Calculated properties

At the r2SCAN+rVV10 level, the etch step (*O)SiF3 + NH3(g) → *OH + SiF3(NH2)(g) (NH3 breaking the last Si-O back bond; once the site has reacted with 2 HF) on low-cristobalite SiO2(101) carrying 4.9 single silanol (≡Si–OH) sites per nm² (1.63 nm² cell) shows a zero-point correction to the activation barrier (from the adsorbed state) of -0.07 eV, a zero-point correction to the transition-state energy (relative to the separated reactants) of 0.09 eV, a zero-point correction to the adsorption energy before reaction of 0.16 eV and a zero-point correction to the reaction energy (from the separated reactants to the separated products) of 0.02 eV.
According to r2SCAN+rVV10, the reaction PH3(g) → PH2* + H* (dissociative adsorption) at the two atoms of one dimer (bare Si and bare Si) on clean strained-Si (001) surface (2×1, +3.0% in-plane strain) (2.51 nm² cell) has a zero-point correction to the activation barrier (from the adsorbed state) of -0.10 eV, a zero-point correction to the transition-state energy (relative to the separated reactants) of 0.00 eV, a zero-point correction to the adsorption energy before reaction of 0.10 eV and a zero-point correction to the reaction energy (from the separated reactants to the product) of 0.06 eV.